- amorphous InGaZnO4 (cooled at 3 K/ps), O atom (bonded to 1 In and 3 Zn; 3.87 Å from the defect) at an O vacancy holding two H (charge +2; as one H on metal and a hydroxyl; the missing O was bonded to 3 Ga; nearest metals Ga at 1.6 Å, Ga at 2.1 Å, Ga at 2.7 Å, Ga at 2.9 Å and In at 3.4 Å): LAK on r²SCAN geometries (remark: such values missed their lab check; a learned potential made the glass; includes a lasting rearrangement of the glass) ¹⁷O C_Q 2.18 MHz
- amorphous In-Ga-Zn oxide (In:Ga:Zn = 2:2:1), O atom (bonded to 2 In and 1 Ga; 3.69 Å from the defect) at interstitial H (charge +1; as a hydroxyl; nearest metals Ga at 2.3 Å, Ga at 2.5 Å, Zn at 2.6 Å, In at 2.7 Å and Zn at 3.2 Å): DFT (r2SCAN) (remark: such values missed their lab check; a learned potential made the glass) ¹⁷O C_Q 2.84 MHz, asymmetry parameter η of the electric field gradient tensor 0.79